Compound, Case, Method, Remark, Assigned motion's contribution to the vibrational band [%]
"GaN(10-10), with one NH2 on each top Ga and one H on each top N", "band of the wag of NH2 bonded to Ga (mixed with the rock of NH2 bonded to Ga; the higher in wavenumber of 2 such; one mode per cell) at the reacting site after the step N-H* + HfCl4 → N-HfCl3* + HCl, 1.0 nm² cell", r2SCAN+rVV10, the product may have lower forms, 66
Si(100)-(2×1) with the dangling bond of each dimer atom saturated by H, "band of the scissor of CH2 bonded to two C (one mode per cell) at the reacting site after the step Si-H* + Ru(EtCp)(dmpd) → Si-Ru(EtCp)* + Hdmpd (dmpd = 2,4-dimethylpentadienyl), 1.2 nm² cell", r2SCAN+rVV10, the product may have lower forms, 77
clean Mo(110), "band of the skeletal bend at C bonded to three C and Ru (mixed with the rock of CH3 bonded to C; the highest in wavenumber of 3 such; one mode per cell) at the reacting site after the step Ru(dmbd)(CO)3 → Ru(dmbd)(CO)2* + CO* (dmbd = 2,3-dimethylbutadiene), 1.1 nm² cell", r2SCAN+rVV10, the product may have lower forms, 50
β-Si₃N₄(0001) with NH₂ and NH coverages of 6.0 and 6.0 nm⁻², "band of the antisymmetric Hf-N stretch of N bonded to two C and Hf (mixed with the rock of CH3 bonded to N; one mode per cell) at the reacting site after the step N-H* + Hf(NMe2)4 → N-Hf(NMe2)3* + HNMe2, 1.5 nm² cell", r2SCAN+rVV10, "the product may have lower forms; less sure, as it couples to atoms that were held", 30
α-cristobalite SiO₂(101) with a single-silanol density of 4.9 nm⁻², "band of the bend of OH bonded to Ga (2 modes per cell) at the reacting site before the step Ga-O-H* + HfCl4 → Ga-O-HfCl3* + HCl (earlier: GaMe3 binds at O-H and loses Me as CH4, then H2O replaces the grafted group's Me with OH, releasing CH4 (twice)), 1.6 nm² cell", r2SCAN+rVV10, -, 62
clean Rh(111), "band of the antisymmetric deformation of CH3 bonded to Al and Rh (mixed with the antisymmetric deformation of CH3 bonded to Al; the higher in wavenumber of 2 such; one mode per cell) at the reacting site before the step Cl* + AlMe2* → AlMe2Cl (earlier: AlMe2Cl monomer dissociates at its bond to Cl), 1.0 nm² cell", r2SCAN+rVV10, -, 55
clean Ir(111), "band of the twist of CH2 bonded to two C (mixed with the wag of CH2 bonded to C and Ir; the higher in wavenumber of 2 such; one mode per cell) at the reacting site after the step Ru(EtCp)2 → C14H17Ru* + H* (Ru(EtCp)2 dissociates at a C-H bond of an ethyl's CH3), 1.0 nm² cell", r2SCAN+rVV10, the product may have lower forms, 23
Ge(001)-2×1 surface without adsorbates, "band of the wag of SiH2 bonded to C and Ge (mixed with the rock of CH3 bonded to Si; Si-C stretch of CH3 bonded to Si; one mode per cell) at the reacting site after the step SiH3CH3(g) → SiH2CH3* + H* (at the two atoms of one dimer (bare Ge and bare Ge)), 2.6 nm² cell", r2SCAN+rVV10, the product may have lower forms, 44
"4H-SiC(0001), with one H on each top Si atom", "band of the torsion of CH3 bonded to N (mixed with the skeletal bend at Hf bonded to three N and Si; rock of CH3 bonded to N; 4 modes per cell) at the reacting site after the step Si-H* + Hf(NMe2)4 → Si-Hf(NMe2)3* + HNMe2, 1.0 nm² cell", r2SCAN+rVV10, the product may have lower forms, 52
AlN(10-10) with 1 ML NH₂ atop surface Al and 1 ML H atop surface N (one per site), "band of the bend of NH bonded to three Al (the 4th highest in wavenumber of 4 such; 2 modes per cell) at the reacting site before the step N-H* + N-Hf(NH2)3* → (N)2Hf(NH2)2* + NH3 (earlier: HfCl4 binds at N-H and loses Cl as HCl, then NH3 replaces the grafted group's Cl with NH2, releasing HCl (three times)), 0.9 nm² cell", r2SCAN+rVV10, -, 72
"Ru(0001) + 1/4 ML O (hcp hollows, 2×2)", "band of the rock of CH3 bonded to C (mixed with the twist of CH2 bonded to C and Zn; the highest in wavenumber of 4 such; one mode per cell) at the reacting site after the step ZnEt2 → ZnEt* + Et*, 1.0 nm² cell", r2SCAN+rVV10, the product may have lower forms, 46